Within r2SCAN, SrB4Se7 in Pmn21 is found to have a volume per atom of 19.3 Å³ per atom. L10 VPt was studied in r2SCAN, where its D_calc equals 14.38 g/cm^3, its E_compound − E_competing phases equals 41 meV per atom, its atomization energy per atom equals 5.81 eV per atom and its density of states at the Fermi level equals 0.64 per eV per atom.